* MgAl2O4 spinel (Fd-3m), Ca on Mg's site: DD-RSH-CAM (remark: this charge state isn't settled) shortest Ca–O separation, defect charge +2 2.12 Å, off-center distance of the Ca dopant, charge state +2 0.22 Å